{"formula": "La3 S2 Te1", "sg": "#164", "xc": "r²SCAN+rVV10", "nearest neighbours (La–S) [Å]": 2.92, "nearest neighbours (La–Te) [Å]": 3.23}
{"formula": "Ga1 Mn1 Ru1 W1", "sg": "#216", "xc": "DFT-r2SCAN", "interband ε2 (3 eV)": 47, "interband ε2 (5 eV)": 12}